Calculated properties

amorphous-phase La$_2$Si$_2$O$_7$, reaction La-O + H2 → La-H + H-O of one molecule with one La-O bond, one scissile bond of 2.36 Å chosen for a low-energy transition state and product, 7 O around the attacked La, 3 La around the leaving O at 109° and 110° to the scissile bond by PBE0-D3(BJ) on r2SCAN+rVV10 geometries (remark: barely checked against measurements; a learned potential made the glass; probably about 0.2 eV too low, to judge by coupled cluster on molecules; the search is unsure in glasses with a metal; the attacked bond doesn't fully break) -> transition-state energy (relative to the free gas and the empty glass) 0.33 eV
α-cristobalite SiO2(101) with 4.9 single silanols per nm², reaction O-InMe2* + H → O-InMe* + CH4 (ligand's removal by a hydrogen atom; following O-H* + InMe3 → O-InMe2* + CH4; the grafted In is bonded to one O and one OH of the surface), 1.63 nm² cell by RPBE//r2SCAN+rVV10 (remark: not checked against measurements; a lower path may exist) -> transition-state energy (relative to the separated reactants) -0.18 eV, reverse barrier (from the adsorbed products) 1.87 eV, overall barrier (largest rise from any state to a later one, desorption included) 0.21 eV
amorphous-phase GeSe, reaction Ge-Ge + H2S → Ge-SH + H-Ge of one molecule with one Ge-Ge bond, at one typical 2.6 Å bond, attacked Ge bonded to 3 Se and 1 Ge, leaving Ge bonded to 2 Se and 1 Ge at 94° and 103° to the bond by PBE0-D3(BJ) on r2SCAN+rVV10 geometries (remark: barely checked against measurements; a learned potential made the glass; probably about 0.2 eV too low, to judge by coupled cluster on molecules; the attacked bond doesn't fully break) -> transition-state energy (relative to the free gas and the empty glass) 1.88 eV
amorphous-phase Hf$_2$Si$_2$O$_5$N$_2$, reaction Hf-N + H2 → Hf-H + H-N of one molecule with one Hf-N bond, for one representative 2.41 Å Hf–N bond, attacked Hf coordinated by 5 O and 3 N, leaving N by 2 Si and 2 Hf, at 90°, 97° and 129° to the breaking bond by PBE0-D3(BJ) on r2SCAN+rVV10 geometries (remark: barely checked against measurements; a learned potential made the glass; other bonds change too; probably about 0.2 eV too low, to judge by coupled cluster on molecules; the search is unsure in glasses with a metal; the attacked bond doesn't fully break; the product is barely a minimum) -> transition-state energy (relative to the free gas and the empty glass) 2.32 eV, activation barrier (from the molecule's lowest state beside the bond) 1.92 eV